Simulation summary

formula  space group  system  functional  result
trigonal Au3 Cu1 Ni2 Sn6  No. 162  P-31m site ordering, fraction of unlike pairs = 33%  TASK  average DOS within approximately ±0.4 eV of the Fermi level 0.346 states/eV per atom
trigonal Cd1 O8 Zn7  No. 156  -  BLYP  mean atomic volume 13 Å³/atom